Computed values

r²SCAN+rVV10 run on ordered Mg0.75Cd0.25S(110) [Pmn2_1] finished: surface energy = 0.69 J/m2